Crystal; Space group; System; Method; Volume [A^3/atom]
trigonal B3N2As; No. 156; at 8 GPa; PET-OMAD-S (machine-learned potential); 8.0
hexagonal ZrNi2Cu3; No. 191; -; HSE03; 13.3